Simulation summary

Within hybrid DFT (HSE06), Zn<sub>2</sub>SbNi<sub>3</sub>O<sub>8</sub> (space group R-3m, #166) (remark: not the ground state) is found to have a DOS near E<sub>F</sub> (about ±0.4 eV) of 0.128 states/eV per atom, a spin polarization P close to the Fermi level of 100 % and a largest single-site spin moment (m<sub>max</sub>) of 1.560 Bohr magnetons.

Within DFT (r2SCAN), Cd substituting for Zr in rock-salt ZrC (space group Fm-3m) (6.25% Cd) is found to have a DOS near E<sub>F</sub> (about ±0.4 eV) of 0.228 states/eV per atom.